{"formula": "PbZnS2", "sg": "P63mc", "xc": "rVV10", "formation energy from the elements [eV/atom]": -0.68}